Calculated properties

According to HISS, CoRu₂Sc₃ in Cmmm, no. 65 has a density of states within about 0.4 eV of the Fermi level of 0.423 states/eV per atom.
According to vdW-DF2, CoSrBaGe in Pm, no. 6 (2:2 superlattice) has a density of states within about 0.4 eV of the Fermi level of 1.103 states/eV per atom.
At the HSE06 level, AuMgB₄ in P6/mmm, no. 191 (2:2 superlattice) shows a density of states within about 0.4 eV of the Fermi level of 0.204 states/eV per atom.
According to rSCAN, RuPdBaGe₂ in I4̄m2, no. 119 has a formation energy of -0.62 eV/atom.